First-principles data

We ran LAK on r2SCAN geometries on a Zn atom (neighbours O at 1.92, 1.99 and 2.06 Å; nearest metal Zn at 2.99 Å; 1.9 Å from the defect) at an O vacancy (charge +1; the missing O was bonded to 4 Zn; nearest metals Zn at 1.8 Å, Zn at 1.9 Å, Zn at 2.0 Å, Zn at 2.5 Å and Zn at 3.2 Å) in amorphous In-Zn oxide (In:Zn = 1:5) (remark: not checked against measurements; a learned potential made the glass; the isotropic part lacks core polarization; this form is never the stable one in HSE06) and found that its isotropic HFCC of ⁶⁷Zn is 110 MHz, its smallest-magnitude principal value of the ⁶⁷Zn hyperfine tensor is 101 MHz, its principal value of A(⁶⁷Zn) with the second-largest magnitude is 104 MHz and its largest-magnitude principal value of the ⁶⁷Zn hyperfine tensor is 126 MHz. When a Zn atom (neighbours O at 1.90, 1.90, 2.09 and 2.13 Å; nearest metal Ga at 2.74 Å; 2.23 Å from the defect) at an O vacancy (charge +1; the missing O was bonded to 1 Ga and 3 Zn; nearest metals Ga at 1.5 Å, Zn at 1.9 Å, Zn at 2.2 Å, Zn at 2.3 Å and Zn at 3.4 Å) in amorphous gallium zinc oxide with an atomic Ga:Zn ratio of 1:5 is calculated with r2SCAN (remark: not checked against measurements; a learned potential made the glass; the isotropic part lacks core polarization; this form is never the stable one in HSE06), the isotropic HFCC of ⁶⁷Zn is -11.5 MHz, the smallest-magnitude principal value of the ⁶⁷Zn hyperfine tensor is -9.3 MHz, the principal value of A(⁶⁷Zn) with the second-largest magnitude is -11.4 MHz and the largest-magnitude principal value of the ⁶⁷Zn hyperfine tensor is -13.9 MHz. We ran HSE06 on r2SCAN geometries on a Zn atom (neighbours O at 1.89, 1.89 and 1.94 Å; nearest metal Zn at 2.94 Å; 2.18 Å from the defect) at an O vacancy (charge +1; the missing O was bonded to 1 In, 1 Ga and 1 Zn; nearest metals Ga at 2.0 Å, Zn at 2.2 Å, In at 2.3 Å, In at 2.9 Å and Zn at 3.2 Å) in amorphous 2:1:3 indium-gallium-zinc oxide (remark: not checked against measurements; a learned potential made the glass; the isotropic part lacks core polarization; this form is never the stable one in HSE06) and found that its isotropic HFCC of ⁶⁷Zn is 16.7 MHz, its smallest-magnitude principal value of the ⁶⁷Zn hyperfine tensor is 13.1 MHz, its principal value of A(⁶⁷Zn) with the second-largest magnitude is 14.3 MHz and its largest-magnitude principal value of the ⁶⁷Zn hyperfine tensor is 22.9 MHz. When a Zn atom (neighbours O at 1.94, 1.97, 2.09 and 2.49 Å; nearest metal In at 2.92 Å; 2.02 Å from the defect) at an O vacancy (charge +1; the missing O was bonded to 1 In, 1 Ga and 1 Zn; nearest metals Ga at 1.7 Å, Zn at 2.0 Å, In at 2.5 Å, Ga at 3.1 Å and In at 3.5 Å) in amorphous 1:3:2 indium-gallium-zinc oxide is calculated with r2SCAN (remark: not checked against measurements; a learned potential made the glass; the isotropic part lacks core polarization; this form is never the stable one in HSE06), the isotropic HFCC of ⁶⁷Zn is 93.0 MHz, the smallest-magnitude principal value of the ⁶⁷Zn hyperfine tensor is 84.0 MHz, the principal value of A(⁶⁷Zn) with the second-largest magnitude is 87.0 MHz and the largest-magnitude principal value of the ⁶⁷Zn hyperfine tensor is 107 MHz.